DFT results

Compound; Space group; System; experiment; Theory; Remark; Result
dicobalt hexacarbonyl tert-butylacetylene adsorbed on bare W(110); -; molecular adsorption, coverage 0.67 nm⁻²; -; r²SCAN+rVV10; partly dissociated, with a bond stretched by over 18%; "shortest bond from adsorbate Co to surface W 2.59 Å; shortest bond from adsorbate C to surface W 2.09 Å; shortest bond from adsorbate O to surface W 2.12 Å; shortest bond from adsorbate H to surface W 1.91 Å; largest change in Co-C bond length on adsorption 0.745 Å; largest change in Co-Co bond length on adsorption 0.491 Å"
HfO2 on In-terminated InAs(001); -; "As atom (bonded to 4 In at 2.61 to 2.89 Å; 1.9 Å into the InAs from the interface) in a stack"; -; PBEsol ΔSCF on HSE06 geometries; "atoms' shifts narrowly missed their lab check; one small model of the interface"; "core-level As 3d binding-energy shift (relative to the mean line inside the InAs) -0.13 eV; initial-state part of the As 3d shift (relative to the mean line inside the InAs) -0.10 eV; final-state (screening) part of the As 3d shift (relative to the mean line inside the InAs) -0.03 eV"
AgSb3Zr5; P6_3/mcm; geometry optimized at the r²SCAN level; -; PBEsol + Boltzmann transport with a constant mean free path; "the same calculation in r2SCAN missed its lab check; so anisotropic that a polycrystal's value can lie far from the mean"; "ordinary weak-field Hall coefficient at 295 K (negative if electron-like) (field along a) -2.50 ×10⁻¹⁰ m³/C; ordinary weak-field Hall coefficient at 295 K (negative if electron-like) (field along c) -22.5 ×10⁻¹⁰ m³/C; ordinary weak-field Hall coefficient at 295 K (negative if electron-like) (averaged over directions) -9.16 ×10⁻¹⁰ m³/C"
zinc-blende Si0.5Ge0.5; F-43m; Ta_i, alloy with ordered site occupancies, in the most stable geometry found along its diffusion pathway; -; r2SCAN; not checked against measurements; relaxation volume (charge 0) 9.6 Å³
Si-I; -; Co_Si, energetically preferred configuration in each charge state; Si (Fd-3m): defect level above the valence band 0.39 eV (for Co, acceptor); HSEsol; -; "transition level above valence band (0/-1) 0.55 eV; pressure coefficient of the transition level's height above the valence band (0/-1) 6 meV/GPa; pressure coefficient of the transition level's depth below the conduction band (0/-1) -23 meV/GPa"
gaseous ZnCl(OMe); -; name: chloro(methoxo)zinc; -; CCSD(T)//ωB97X-D3(BJ); not checked against measurements; "vertical ionization energy 10.27 eV; adiabatic ionization energy 9.90 eV; adiabatic electron affinity 0.72 eV; anion vertical detachment energy 2.10 eV"
sinoite (N2OSi2); -; V_N, charge -1, atom: N with 3 Si at 1.70 to 1.93 Å, 2.8 Å from the defect; -; r2SCAN; the vacancy's electrons may be shared out unevenly; "Bader charge of N (ground state) -2.26 e; change in the Bader charge of N (from the perfect crystal) 0.05 e"
Cs4Au7Sn2; R-3m; r2SCAN structure; -; LAK; -; "product ρλ of resistivity and mean free path (constant mean free path, along a) 65.2 ×10⁻¹⁶ Ω m²; product ρλ of resistivity and mean free path (constant mean free path, along c) 34.2 ×10⁻¹⁶ Ω m²; product ρλ of resistivity and mean free path (constant mean free path, from the conductivity's mean over directions) 50.0 ×10⁻¹⁶ Ω m²"
Hf0.5Zr0.5O2:Ga (Pca2₁, 6.25% cation-site substitution, 1.56% of O sites vacant for charge balance); -; (111) film, 0% biaxial strain, Hf15Zr15Ga2O63 SQS cell, homogeneous polarization switching via Pbcm with O crossing the cation planes; -; r²SCAN+rVV10; "this method missed its lab check; real films switch at far lower fields"; "intrinsic coercive field from the path's steepest slope (forward) 16.2 MV/cm; intrinsic coercive field from the path's steepest slope (backward) 15.4 MV/cm"
AuGaZr; P-6m2; geometry optimized at the r²SCAN level; -; PBEsol; -; "product ρλ of resistivity and mean free path (constant mean free path, along a) 36.6 ×10⁻¹⁶ Ω m²; product ρλ of resistivity and mean free path (constant mean free path, along c) 32.1 ×10⁻¹⁶ Ω m²; product ρλ of resistivity and mean free path (constant mean free path, from the conductivity's mean over directions) 35.0 ×10⁻¹⁶ Ω m²"
clean NiSi(010) surface (indexed in Pnma with b as the shortest axis); -; F atom (bonded to Si of the surface) of reacted SiF2 (split into FSi (on Ni and Si) and F (on Si)), adsorption density 0.89 nm⁻²; -; PBEsol ΔSCF on r²SCAN+rVV10 geometries; "its lab check passed, but had no case like this; the thin slab distorts; the surface is metastable, as it has a lower form; other products may be lower"; core-level F 1s binding energy (from the Fermi level, calibrated to one measured line) 685.07 eV
rutile GeO2; P42/mnm; vacancy of Ge next to interstitial H, charge -2, spin 1/2, about Cs symmetry, nucleus: Ge with 6 O at 1.77 to 1.96 Å, 4.34 Å from the atom with the most spin; -; DD-PBE0 on HSE06 geometries; the isotropic part lacks core polarization; "isotropic ⁷³Ge hyperfine coupling a 1.13 MHz; axial ⁷³Ge hyperfine coupling b (A∥ = a + 2b) 0.01 MHz"
bare Mo(110); -; "surface Mo atom (bonded to 10 Mo, and to N of the adsorbate; 0.1 Å above the adsorbate-free surface's top heavy atom; one of 2 alike) beside intact adsorbed imidazole, coverage 0.89 per nm²"; -; r²SCAN on r²SCAN+rVV10 geometries; -; "Bader charge of Mo (ground state) 0.27 e; Bader charge of Mo (with the core hole, counting its charge) -0.17 e"
V_O near the a-HfO2/a-InGaZnO4 interface; -; z = 0.7 Å into a-InGaZnO4 (z = 0 at interface 1), bonding neighbors: 1 Hf, 1 In, 1 Zn; -; HSE06; "one site in one model; one charge is only metastable; the glass itself may hold the carrier; a nearby site is lower; a lower state of another sort isn't counted; a lower structure may be missing; this method missed its lab check"; "transition level above valence band of amorphous InGaZnO4 (+2/+1) 2.77 eV; transition level below conduction band of amorphous InGaZnO4 (+2/+1) -0.15 eV; transition level above valence band of amorphous HfO2 (+2/+1) 2.51 eV; transition level below conduction band of amorphous HfO2 (+2/+1) 3.04 eV"
gaseous GeH3(OSiMe3); -; name: (trimethylsiloxy)germane; -; r²SCAN-D4//ωB97X-D3(BJ); "not checked against measurements; the ion is at best metastable"; "adiabatic electron affinity -0.32 eV; anion vertical detachment energy 1.63 eV"
wurtzite ZnO; P63mc; interstitial Pd; -; DD-RSH-CAM; -; "distance from the Pd atom to its nearest neighbour, O (charge +4) 1.95 Å; distance from the Pd atom to its nearest neighbour, O (charge +3) 1.97 Å; distance from the Pd atom to its nearest neighbour, O (charge +2) 2.10 Å; distance from the Pd atom to its nearest neighbour, O (charge +1) 1.98 Å; distance from the Pd atom to its nearest neighbour, O (charge 0) 2.00 Å"